Calculated properties

With optB88-vdW, we obtain for a sheet of WMoTe3S an energy of mixing from WMoTe4 and WMoS4 as such sheets of -10.10 meV/atom.